We ran LAK on r²SCAN geometries on a Ga atom (with a share of the trapped electrons; neighbours O at 1.90, 1.95 and 1.95 Å; nearest metal In at 2.92 Å; 1.5 Å from the defect) at an O vacancy (charge 0; the missing O was bonded to 1 In, 1 Ga and 2 Zn; nearest metals Ga at 1.5 Å, In at 1.9 Å, Zn at 2.2 Å, Zn at 2.5 Å and In at 3.5 Å) in melt-quenched amorphous InGaZnO₄ (quench rate 270 K/ps) (remark: such values missed their lab check; a learned potential made the glass) and found that its quadrupole interaction constant C_Q of the ⁷¹Ga nucleus is 13.5 MHz and its electric field gradient asymmetry parameter is 0.66.